DFT results

When hexagonal Co1 Ga2 Hf6 (#189) (at 8 GPa) is calculated with DFT-PBEsol, the calculated electronic band gap is 0.0 eV.